Simulation summary

## Al diffusion along the Σ9 (114)[1-10] symmetric tilt grain boundary in fcc Cu
RPBE results
remark: the same calculation in r2SCAN missed its lab check; may depend on the cell's width
change in diffusion activation energy from bulk to boundary (direction of lowest activation energy): -0.37 eV
activation energy in the easiest direction minus the bulk value, plus the segregation energy: -0.40 eV